Within AM05, NiAs-type ScTe [P63/mmc] is found to have a density of states within about 0.4 eV of the Fermi energy of 0.818 states/eV per atom.
Within r2SCAN+SOC, Cu7Sn [Fm-3m] (remark: doubtful) is found to have a density of states within about 0.4 eV of the Fermi energy of 0.292 states/eV per atom.
Within hybrid DFT (HSE06), a (100) film of EuTiO3Cl (about 9 Å thick) is found to have a magnetization M of 1.00 μB/atom.
The (010) surface of SrInClBr2 [P21/m] (7.1 Å film) was studied in r2SCAN+SOC, where its theoretical Eg equals 3.75 eV.